Computed values

amorphous HfO2 film surface with an areal OH density of 6.7/nm², reaction [CHO2]* + Hf(NMe2)4 → NMe2* + [CHO2]Hf(NMe2)3* (Hf(NMe2)4 = tetrakis(dimethylamido)hafnium) at a full inhibitor layer of HCOOH (bound by HCOOH + OH* → CHO2* + H2O; 6.7 per nm²), less one molecule per cell,, 1.19 nm² cell, gas at 10 Pa
functional: transition-state theory on rev-vdW-DF2//r2SCAN+rVV10
remark: not checked against measurements; from a constrained structure, not a true saddle; one patch of a glass that a learned potential made; with estimated vibrations
base-10 logarithm of the unimolecular rate constant from the adsorbed state in s⁻¹ at 250 °C: 11.2